r²SCAN run on Ga2LaSc2 in I4/mmm, Ta(Sc), 1/10 substitution finished: mean density of states in a window of roughly ±0.4 eV centred on EF = 0.888 states/eV per atom
r²SCAN run on Cd4HgS4Se in Imm2, (010) slab, 4.2 Å thick layer finished: VBM depth below vacuum = 5.8 eV
LDA run on Mn2RuSn in F-43m, (110) slab, 6.4 Å thick layer finished: mean density of states in a window of roughly ±0.2 eV centred on EF = 1.235 states/eV per atom, degree of spin polarisation around EF = -2.19 %, maximum site-projected spin moment = 3.157 μB
MVS run on GeInMg2Sr in I4mm, (100) slab, 9.1 Å thick layer finished: computed bandgap energy = 0.0 eV